Simulation summary

Calculations on a Zn atom (neighbours O at 1.89, 1.90 and 1.97 Å; H at 1.84 Å; nearest metal Zn at 2.80 Å; 1.84 Å from the defect) at an O vacancy holding two H (charge +2; as one H on metal and a hydroxyl; the missing O was bonded to 1 In and 3 Zn; nearest metals Zn at 1.9 Å, In at 1.9 Å, Zn at 2.0 Å, Zn at 3.1 Å and Zn at 3.2 Å) in amorphous InGaZnO<sub>4</sub> with a low mass density of 4.75 g cm⁻³ with LAK on r2SCAN geometries (remark: such values missed their lab check; a learned potential made the glass) yield a quadrupole coupling C_Q of ⁶⁷Zn of 30.4 MHz and a field-gradient asymmetry η of 0.43.